Computed values

GGA-PBEsol predicts that the (001) surface of ZrTiO4 (C2/m) (13.0 Å film) has a conduction band minimum below the vacuum level of 3.7 eV.
PW91 gives a (010) slab of tungsten ruthenium oxide WRuO4 (Cmmm) (13.7 Å slab) a surface energy of 1.0 J m⁻².
r²SCAN+rVV10 gives an ultrathin sheet of BiSb5Se2Te7 (Cm) (thickness 1 layer) (remark: doubtful) a conduction band minimum below the vacuum level of 4.5 eV.
In the lab, GaAs (phase not stated) shows an ionisation energy of 5.47 eV (photothreshold). GGA-PBEsol predicts that a (11-20) slab of 2H-GaAs (8.0 Å slab) has an ionization energy of 5.2 eV.